Computed values

RPBE run on gold (Fm-3m, cubic), Ti_Au center (remark: it's magnetic in only some functionals) finished: Ti defect site moment along the supercell's total magnetic moment = 0.00 μB
GGA-PBEsol run on titanium monosilicide (Pnma, orthorhombic), Ti_Si center (remark: it's magnetic in only some functionals) finished: Ti defect site moment along the supercell's total magnetic moment = 0.00 μB